First-principles data

| Formula | Symmetry | System | Method | Remark | Result |
|---|---|---|---|---|---|
| V9 W1 | P21/m | - | HSE06 | - | density of states within about 0.4 eV of the Fermi level 1.160 states/eV per atom |
| BaZrP2 | R-3m | neutral Ba vacancy, 28-atom cell | r²SCAN+SOC | - | density of states within about 0.4 eV of the Fermi level 0.335 states/eV per atom |
| Mo1 Si1 Zr1 | Pnma | tungsten atom occupying a molybdenum lattice site (WMo), dopant: W, 12.5% | LDA | - | density of states within about 0.4 eV of the Fermi level 0.479 states/eV per atom |
| As2 W1 | C2/m | germanium atom occupying an arsenic lattice site (GeAs) (6-fold site), 1 out of 24 | LDA | - | density of states within about 0.4 eV of the Fermi level 0.406 states/eV per atom |
| Cu1 Sb3 Sn2 | Cc | germanium atom occupying a tin lattice site (GeSn) (site 2 of 2), 1 out of 12 | HSE06 | - | density of states within about 0.4 eV of the Fermi level 0.056 states/eV per atom |
| Ta3Nb3B8 | P-1 | - | HSE06 | - | density of states within about 0.4 eV of the Fermi level 0.238 states/eV per atom; energy of mixing from Ta3B4 and Nb3B4 in the Immm structure -3.389 meV/atom |
| Cu1 Ni4 Ti1 | F-43m | neutral copper vacancy (VCu), simulation box of 24 atoms | HSE06 | - | density of states within about 0.4 eV of the Fermi level 0.473 states/eV per atom |
| C1 Co1 La2 Pd1 | P4/mmm | silver atom occupying a palladium lattice site (AgPd), 1 out of 6 | HSE06 | - | density of states within about 0.4 eV of the Fermi level 0.414 states/eV per atom |
| Co2 La6 Rh1 | P-31m | - | HSE06 | - | density of states within about 0.4 eV of the Fermi level 0.706 states/eV per atom |
| Al4 Co2 Ta1 Ti1 | P4mm | - | vdW-DF-cx | - | density of states within about 0.4 eV of the Fermi level 0.695 states/eV per atom |
| As3 B2 In2 Sb1 | Cm | neutral indium vacancy (VIn) (next to 2 As and 2 Sb), simulation box of 48 atoms | N12 | - | density of states within about 0.4 eV of the Fermi level 0.091 states/eV per atom |
| VSn3S8 | R-3m | neutral Sn-on-S antisite (next to 2 Sn and 1 V), 24-atom cell | HSE06 | - | density of states within about 0.4 eV of the Fermi level 0.017 states/eV per atom; net spin moment of the cell 4 μB; largest spin moment on one atom 1.826 μB |
| Cs1 O6 Te2 | Fd-3m | neutral xenon interstitial defect (Xe(i)), simulation box of 36 atoms | r²SCAN+D3(BJ)-ATM | doubtful: the cells may differ in a second way, such as a distortion that only some of them made, so their differences needn't come from the stated change | density of states within about 0.4 eV of the Fermi level 0.011 states/eV per atom |
| La2 Pt3 Sc1 Si4 | P-4m2 | neutral scandium on the platinum site (ScPt) (4-fold site), simulation box of 30 atoms | r2SCAN | - | density of states within about 0.4 eV of the Fermi level 0.374 states/eV per atom |
| Ba1 Ga4 Pd3 | P4/mmm | neutral interstitial barium (Ba(i)), simulation box of 32 atoms | r2SCAN | - | density of states within about 0.4 eV of the Fermi level 0.435 states/eV per atom |
| Hf1 Si1 W1 | Pnma | zinc atom occupying a silicon lattice site (ZnSi), 1 out of 8 | N12 | - | density of states within about 0.4 eV of the Fermi level 0.336 states/eV per atom |
| Hf3 S7 Se1 Ta1 | P3m1 | chlorine atom occupying a sulfur lattice site (ClS) (site 4 of 7), 1 out of 28 | r2SCAN | doubtful: the average over energy may be far from the value at the Fermi level itself, and can even change the other way | density of states within about 0.4 eV of the Fermi level 0.149 states/eV per atom |
| ordered Sn0.4Ge0.6 | I41 | neutral interstitial germanium (Ge(i)), simulation box of 30 atoms | HSE06 | - | density of states within about 0.4 eV of the Fermi level 0.116 states/eV per atom |
| La4 Mg3 Y1 | P4/mmm | barium atom occupying a lanthanum lattice site (BaLa) (13-fold site), 1 out of 16 | HSE12s | - | density of states within about 0.4 eV of the Fermi level 1.027 states/eV per atom |
| ordered Zr0.5Ti0.5Se2 | P2/m | aluminum atom occupying a titanium lattice site (AlTi), 1 out of 4 | r²SCAN+D3(BJ) | - | density of states within about 0.4 eV of the Fermi level 0.209 states/eV per atom |
| As1 B1 Ga1 Sb1 | Pmm2 | - | PBEsol | - | density of states within about 0.4 eV of the Fermi level 0.095 states/eV per atom |
| C1 N1 Ta2 | P-6m2 | titanium atom occupying a tantalum lattice site (TiTa) (site 1 of 4), dopant: Ti, 4.17% | HSE06 | - | density of states within about 0.4 eV of the Fermi level 0.432 states/eV per atom |
| TaNb7 | I4/mmm | neutral Ta vacancy, 32-atom cell | HSE06 | - | density of states within about 0.4 eV of the Fermi level 1.150 states/eV per atom |
| Ir2Si | Pnma | - | OFR2 | - | density of states within about 0.4 eV of the Fermi level 0.488 states/eV per atom |